formula	symmetry	functional	reflectance (λ = 450 nm) [%]	reflectance (λ = 550 nm) [%]	reflectance (λ = 633 nm) [%]	reflectance (λ = 650 nm) [%]
SrPtZnSi2	I-4m2	r²SCAN	47	43	35	35